Computed values

Compound & Symmetry & System & Theory & Result \\
\hline
trigonal Se & P3221 & +0.5% biaxial strain in the (0001) plane & PBE+D3(BJ) & ΔE vs. the undeformed cell 0.067 meV/atom; avg. in-plane stress (+ = tension) 0.149 GPa \\
hexagonal WS₂ & P6₃/mmc & +3.6% biaxial strain in the (0001) plane & PET-OMat-S+D3(BJ) (machine-learned potential) & ΔE vs. the undeformed cell 36.89 meV/atom; avg. in-plane stress (+ = tension) 8.943 GPa \\
orthorhombic Ni₂FeCr & Pmmm & +1.6% biaxial strain in the (001) plane & SevenNet-l3i5 (machine-learned potential) & ΔE vs. the undeformed cell 6.214 meV/atom; avg. in-plane stress (+ = tension) 5.619 GPa \\
monoclinic WHfO₅ & Pm & +2.25% uniaxial strain along [100], other dimensions held & PBE & ΔE vs. the undeformed cell 3.929 meV/atom; uniaxial stress σ (positive in tension) 4.056 GPa \\
cubic MoWO₆ & Fm3̄m & +0.5% uniaxial strain along [111] & PET-OMat-S (machine-learned potential) & ΔE vs. the undeformed cell 0.214 meV/atom; uniaxial stress σ (positive in tension) 0.942 GPa \\
InP & - & +1% biaxial strain in the (001) plane & PBE & ΔE vs. the undeformed cell 1.352 meV/atom; avg. in-plane stress (+ = tension) 0.822 GPa \\
ScTaO4 & Cmc21 & +1.5% uniaxial strain along [010] & PBEsol & ΔE vs. the undeformed cell 0.602 meV/atom; uniaxial stress σ (positive in tension) 1.137 GPa \\
tetragonal Ti₂ZrBa₃O₉ & P4/mmm & +1.5% shear strain between [100] and [001] & PBEsol & ΔE vs. the undeformed cell 1.041 meV/atom; shear stress component 1.605 GPa \\